[HSE06 hybrid DFT] Si dangling bond (backed by three Si) with Al in place of the Si near the interface of SiO2 on Si0.75Ge0.25(001) strained to Si, 0.8 Å from interface 2 on the Si0.75Ge0.25 side (remark: one site in one model; one charge is only metastable; this method missed its lab check): thermodynamic charge-state transition energy (0/-1) from the valence band top of Si0.75Ge0.25 = 1.12 eV